Compound & Space group & System & Method & Result \\
\hline
Tl3InCl4 & R-3m & - & r²SCAN+rVV10 & heat of formation -1.15 eV per atom \\
monoclinic LaAcI2Br4 & Pm & - & r²SCAN+rVV10 & heat of formation -2.16 eV per atom \\
tetragonal TeCl4 (tellurium tetrachloride) & I4_1/amd & - & time-dependent LDA & main peak position of the TDDFT energy-loss function 21.6 eV \\
cubic CoCuBe2 & Fm-3m & - & DFT-r2SCAN & total magnetic moment per atom 0.00 Bohr magnetons per atom \\
cubic LiMgPtSb & F-43m & - & DFT-r2SCAN & volume per atom 17.4 Å³ per atom \\
rhombohedral InNbO3 & R3m & - & DFT-HSE06 & theoretical direct band gap 1.52 eV \\
rhombohedral Zr4CN3 & R-3m & wavelength: 800, thickness: 10 & DFT-PBEsol & minimum principal-axis plasma energy ħω_p,min 6.12 eV; ratio of the second-largest to the largest principal plasma energy 1; R at 800 nm 93 %; Q_LSP (−ε′/ε″) at 800 nm 6.28; CIELAB L* 77; CIELAB a* 13 \\
RbNa2PO4 & I-42m & - & DFT-HSE06 & theoretical bandgap 6.13 eV \\